## amorphous InGaZnO4 with a surface OH density of 6.9 nm⁻², band of the Zn-O stretch of O bonded to Ga and Zn (mixed with the Ga-O stretch of O bonded to Ga and Zn; one mode per cell) at the reacting site after the step O-H* + O-ZnEt* → (O)2Zn* + C2H6 (earlier: ZnEt2 binds at O-H and loses Et as C2H6), 1.2 nm² cell
rev-vdW-DF2 results
remark: such values missed their lab check in r2SCAN+rVV10; one small patch, and a learned potential made the glass; the product may have lower forms
harmonic vibrational frequency: 622 cm-1

## HfSi2 in Cmcm, no. 63, free-standing (010) nanofilm (thickness 3.16 nm), 21 atomic layers, both faces Si-terminated and cut 2.10 Å above the next Hf layer, 300 K, current along [001]
r2SCAN meta-GGA results
remark: not checked against measurements
ballistic conductance per unit width for a Fermi level shift of -0.2 eV: 18.1 G₀/nm
ballistic conductance per unit width for a Fermi level shift of -0.1 eV: 16.9 G₀/nm
ballistic conductance per unit width for a Fermi level shift of +0.1 eV: 16.9 G₀/nm
ballistic conductance per unit width for a Fermi level shift of +0.2 eV: 18.8 G₀/nm

## zinc-blende Si0.5Ge0.5 in F-43m, no. 216, pair made of Ga incorporated on the Si sublattice and Ga incorporated on the Si sublattice, an ordered alloy, charge -1, spin 1/2, about C2v symmetry, nucleus: Ge with 2 Si at 2.37 Å and 2 Ga at 2.44 Å, with the most spin
HSE06 hybrid DFT results
remark: the cell is far too small for this state; the isotropic part lacks core polarization
⁷³Ge hyperfine principal value A1 (ordered by increasing magnitude): 9.75 MHz
principal HFCC A(⁷³Ge), intermediate in magnitude: 10.1 MHz
⁷³Ge A-tensor eigenvalue of largest magnitude: -12.1 MHz

## [Sr(NH2OH)(H2O)7]2+ = [Sr(NH2OH)(OH)(H2O)6]+ + H+ (aqueous), ligand, in any protonation state: hydroxylamine
ωB97M-V/C-PCM//B3LYP-D4 with no outer waters and a literature proton hydration energy results
remark: the same calculation in ωB97M-V/SMD missed its lab check
acid ionization constant (pK_a) at 25 °C: 11.6

## dehydrated amorphous SiO2 with strained, exposed Si sites and 1.4 free OH/nm², C atom (in C2H8NSi; bonded to 3 H and N; one of 2 alike) of reacted SiH3(NMe2) (split into C2H8NSi (on O) and H (on Si)), coverage 0.69 per nm²
r²SCAN on r²SCAN+rVV10 geometries results
remark: one small patch, and a learned potential made the glass; the surface is metastable, as it has a lower form; other products may be lower
atoms-in-molecules (AIM) charge on C in the ground state: 0.34 e
net Bader charge of the core-ionized carbon atom, core-hole charge included: -0.73 e
Bader electrons gained by the adsorbate upon core-hole creation (overestimates the charge transfer): 0.09
spread of initial-state C 1s binding-energy shifts over like sites (maximum minus minimum): 0.10 eV

## rutile GeO2:Nb (P42/mnm) with Nb_Ge on 6.25% of Ge sites, 2.2×10²¹ cm⁻³, periodic array of neutral dopants, at the undoped r2SCAN lattice, no spin-orbit coupling
LAK on r²SCAN geometries results
remark: not checked against measurements
majority-channel Nb d-level centroid in the conduction band, E − E_VBM: 4.25 eV
Ed,min − EV for the majority-spin Nb d level in the conduction band: 3.96 eV
E_top − E_VBM of the majority-spin Nb d resonance in the conduction band: 4.52 eV
filling of the majority-spin niobium d level in the conduction band: 0.0 %
Nb character of the majority spin Nb d-derived conduction-band level: 75 %

## F-terminated monoclinic HfO2(001) (7.6 bridging F/nm²), O atom (in C6H15O3Si; bonded to C and Si; one of 2 alike) of reacted Si(OEt)4 (split into C6H15O3Si (on Hf and O) and C2H5O (on Hf)), coverage 0.95 per nm²
PBEsol ΔSCF on r²SCAN+rVV10 geometries results
remark: its lab check passed, but had no case like this; one of several forms of this termination; the surface is metastable, as it has a lower form; other products may be lower
O 1s BE (vs. E_vac of the adsorbate-free surface, one-point calibration to experiment): 537.99 eV
O 1s chemical shift referenced to the substrate's own O 1s line: 1.48 eV

## Si(110) with adsorbed H covering the rest of the surface, band of the symmetric B-H stretch of BH2 bonded to Ge (one mode per cell) at the reacting site after the step BH3(g) → BH2* + H* (at two bonded surface atoms (bare Ge and bare Ge)), 1.3 nm² cell
r²SCAN+rVV10 results
remark: not checked against measurements; the product may have lower forms
IR intensity per cell from the dynamic dipole normal to the surface: 33 km/mol

## hexagonal La2O3 in P-3m1, Y on La's site next to Zr on La's site, in its lowest form at each charge
HSE06 hybrid DFT results
remark: not checked against measurements
defect relaxation volume in charge state -1 at EF = E_VBM: -5.0 Å³
Ω_rel for q = -1 with EF at the conduction-band minimum: -5.8 Å³
biaxial strain coefficient of the formation energy ((001) plane, tensile strain positive) in charge state -1, Fermi energy at the valence-band maximum: 113 meV/%
strain derivative of the defect formation energy for uniaxial stress along [100] (tensile strain positive), charge state -1, EF at the VBM, minimum over defect orientations: -49 meV/%
max. dE_f/dε over orientations (uniaxial stress ∥ [100], tensile ε > 0, q = -1, EF = E_VBM): 53 meV/%

## non-crystalline In-Ga oxide of metal composition In:Ga = 1:2, Ga atom (neighbours O at 1.84, 1.86 and 1.88 Å; H at 1.59 Å; nearest metal Ga at 2.97 Å; 1.59 Å from the defect) at an O vacancy holding one H (charge +1; as H on metal; the missing O was bonded to 3 Ga; nearest metals Ga at 1.9 Å, Ga at 1.9 Å, Ga at 2.6 Å, In at 3.2 Å and Ga at 3.3 Å)
LAK on r²SCAN geometries results
remark: such values missed their lab check; a learned potential made the glass
⁷¹Ga quadrupole coupling C_Q (eQV_zz/h): -17.5 MHz
electric field gradient asymmetry parameter: 0.78

## non-crystalline In-Zn oxide of metal composition In:Zn = 1:2, In atom (bonded to 5 O; 2.56 Å from the defect) at an O vacancy holding one H (charge -1; as H on metal; the missing O was bonded to 1 In and 3 Zn; nearest metals Zn at 1.9 Å, Zn at 2.1 Å, In at 2.3 Å, Zn at 2.4 Å and Zn at 2.8 Å)
r2SCAN meta-GGA results
remark: not checked against measurements; a learned potential made the glass; it may ionize in a larger cell; metals trap two of the electrons, and in HSE06 such forms are almost never as stable as charge +1; without the cell's charged background, about 0.2 eV higher per unit of positive charge; with the core hole its sign may differ
In 1s binding energy shift in the initial-state approximation, relative to the In mean in the pristine film: 0.03 eV
initial-state indium 1s core-electron binding energy minus that of the same atom without the defect: -0.05 eV

## diffusion of Sn along the fcc Rh Σ5 (310)[001] symmetric tilt GB
DFT (PBEsol) results
remark: the same calculation in r2SCAN missed its lab check
activation energy Q for diffusion parallel to [001], incl. any defect formation: 2.40 eV